AlCu₂Pt (space group P2/m) was studied in PET-OMAD-S (machine-learned potential) (remark: without LO-TO splitting), where its highest phonon wavenumber at q = 0 (without LO–TO splitting) equals 330 cm⁻¹.
Rb5LiSOTe (space group P4mm) was studied in DFT-PBEsol (remark: without LO-TO splitting), where its highest phonon wavenumber at q = 0 (without LO–TO splitting) equals 761 cm⁻¹.
Within DFT (r2SCAN), ScNbRh4 (space group F-43m) is found to have an atomic volume of 15.8 Å^3/atom.
Hg5ZnSe2Te4 (space group P3m1) was studied in DFT (r2SCAN) (remark: without LO-TO splitting), where its highest phonon wavenumber at q = 0 (without LO–TO splitting) equals 181 cm⁻¹.
K₄H₂SeSI₂ (space group Pm) was studied in r²SCAN+D3(BJ)-ATM, where its CBM effective mass equals 0.37 m_e.
Within MACE-MPA-0 (machine-learned potential), Co4Ni5 (space group I4/mmm) is found to have a bulk elastic modulus of 219 GPa.
Within DFT (r2SCAN), Ga₃P₂As (space group P6₃mc) is found to have a lowest Γ-point phonon frequency excluding acoustic modes (imaginary reported as negative) of 44.59 cm⁻¹, a mean κ_lat (T = 300 K) of 44.06 W/m·K, a 300 K lattice thermal conductivity (LTC) transverse to the c axis of 49.60 W/m·K, a κL,c(300 K) of 32.98 W/m·K and an isotopically pure lattice thermal conductivity κ_pure at room temperature, averaged over x, y and z of 45.71 W/m·K.
Within EAM (force field), TaAu (space group P4/nmm) (remark: doubtful: it relaxed to a cell whose proportions differ from the given one's by over 8%) is found to have an atomic volume of 17.6 Å^3/atom.